DFT results

compound	symmetry	system	functional	remark	E_rel (reference: P-3m1 ordering, 0% unlike pairs) [meV/atom]
ordered GaTe0.5S0.5	P3m1, trigonal	P3m1 ordered phase, 17% dissimilar pairs	B3PW91	doubtful: it includes the strain energy of another functional's geometry	0.132